First-principles data

[r²SCAN+rVV10] ordered In₀.₇₅Al₀.₂₅As in P4̄3m, hydrogen on the arsenic site, ordered alloy: Bader charge on H for defect charge state q = +2 = -0.76 e, Bader charge on H for defect charge state q = 0 = -0.72 e
[DFT-HSE06] interstitial H in a stack of monoclinic ZrO2(010) between TiN(001) electrodes with 5.5 more O per nm², 3.3 Å inside the electrode from interface 1, 9.2×10¹³ per cm² (remark: one site in one model; only metastable here): net Bader charge of the H atom = -0.41 e
[DFT-PBEsol] interstitial H in a stack of amorphous HfO2 between Ru(0001) electrodes, 3.2 Å inside the electrode from interface 1, 10.5×10¹³ per cm² (remark: one site in one model): net Bader charge of the H atom = -0.18 e
[r²SCAN+rVV10] 3R-molybdenum disulfide in R3m, hydrogen interstitial: Bader charge on H for defect charge state q = +1 = 0.15 e, Bader charge on H for defect charge state q = 0 = 0.05 e, Bader charge on H for defect charge state q = -1 = -0.02 e
[DFT-r2SCAN] wurtzite GaN in P63mc, H on N's site: Bader charge on H for defect charge state q = +2 = -0.55 e, Bader charge on H for defect charge state q = 0 = -0.52 e
[DFT-r2SCAN] zinc-blende boron phosphide, hydrogen on the phosphorus site: Bader charge on H for defect charge state q = +2 = -0.52 e, Bader charge on H for defect charge state q = +1 = -0.56 e, Bader charge on H for defect charge state q = 0 = -0.57 e, Bader charge on H for defect charge state q = -1 = -0.57 e
[DFT-PBEsol] interstitial H in a stack of amorphous HfO₂ sandwiched between TaN(001) electrodes, 3.2 Å deep in the electrode from interface 1, areal density 8.0×10¹³ cm⁻² (remark: one site in one model): net Bader charge of the H atom = -0.51 e
[r²SCAN+rVV10] gamma-InSe in R3m, interstitial H: Bader charge on H for defect charge state q = +1 = -0.43 e, Bader charge on H for defect charge state q = -1 = -0.55 e
[DFT-r2SCAN] bixbyite yttrium oxide, hydrogen on the oxygen site (remark: this charge state isn't settled; may be far off, from a poor partition): Bader charge on H for defect charge state q = +1 = -0.74 e, Bader charge on H for defect charge state q = -1 = -0.71 e
[DFT-r2SCAN] rhombohedral BaTiO3 in R3m, interstitial H: Bader charge on H for defect charge state q = +1 = 0.53 e
[r²SCAN+rVV10] zinc-blende gallium antimonide, hydrogen interstitial: Bader charge on H for defect charge state q = +1 = -0.39 e, Bader charge on H for defect charge state q = -1 = -0.44 e
[DFT-r2SCAN] α-niobium dioxide, hydrogen on the oxygen site, occupying 16f with 3 Nb neighbours at an average 2.04 Å: Bader charge on H for defect charge state q = +1 = -0.58 e
[DFT-r2SCAN] alpha-alumina in R3̄c, hydrogen on the oxygen site (remark: may be far off, from a poor partition): Bader charge on H for defect charge state q = +1 = -0.83 e, Bader charge on H for defect charge state q = 0 = -0.88 e, Bader charge on H for defect charge state q = -1 = -0.86 e
[r²SCAN+rVV10] trigonal tellurium, hydrogen at a substitutional site: Bader charge on H for defect charge state q = +1 = -0.21 e, Bader charge on H for defect charge state q = -1 = -0.21 e
[r²SCAN+rVV10] 2H-WS2 in P63/mmc, interstitial H: Bader charge on H for defect charge state q = +1 = 0.15 e, Bader charge on H for defect charge state q = 0 = 0.03 e, Bader charge on H for defect charge state q = -1 = -0.07 e
[DFT-r2SCAN] α-quartz silica, hydrogen on the oxygen site: Bader charge on H for defect charge state q = +1 = -0.75 e, Bader charge on H for defect charge state q = 0 = -0.67 e, Bader charge on H for defect charge state q = -1 = -0.72 e
[DFT-r2SCAN] monoclinic HfO2 in P21/c, H on O's site, on the 4e site with 3 Hf + 1 O neighbours at a mean 2.19 Å: Bader charge on H for defect charge state q = +1 = -0.64 e, Bader charge on H for defect charge state q = -1 = -0.72 e
[DFT-r2SCAN] ordered In₀.₁₂₅Al₀.₈₇₅N in Cm, hydrogen on the nitrogen site, ordered alloy, site 4b, coordination 3 Al + 1 In, mean host bond length 1.92 Å: Bader charge on H for defect charge state q = +2 = -0.73 e, Bader charge on H for defect charge state q = 0 = -0.88 e
[LAK] interstitial H in a stack of monoclinic HfO2(010) between TiN(001) electrodes with 3.7 more O per nm², 2.7 Å inside the electrode from interface 1, 9.4×10¹³ per cm² (remark: one site in one model): net Bader charge of the H atom = 0.18 e
[r²SCAN+rVV10] tetragonal tin monoxide, hydrogen interstitial: Bader charge on H for defect charge state q = +1 = -0.35 e
[DFT-r2SCAN] tausonite (strontium titanate), hydrogen on the oxygen site: Bader charge on H for defect charge state q = +1 = -0.66 e
[LAK] interstitial H in a stack of amorphous HfO2 between Ti3AlC(001) electrodes, 4.0 Å inside the electrode from interface 1, 7.2×10¹³ per cm² (remark: one site in one model): net Bader charge of the H atom = -0.95 e
[DFT-r2SCAN] ordered Hf₀.₅Zr₀.₅O₂ in Cmmm, hydrogen on the oxygen site, Wyckoff site 4g with 1 Hf and 2 Zr neighbors at an average distance of 2.10 Å: Bader charge on H for defect charge state q = +1 = -0.68 e
[DFT-r2SCAN] Aurivillius-phase strontium bismuth tantalate in Cmc2₁, hydrogen interstitial: Bader charge on H for defect charge state q = +1 = 0.57 e, Bader charge on H for defect charge state q = -1 = -0.45 e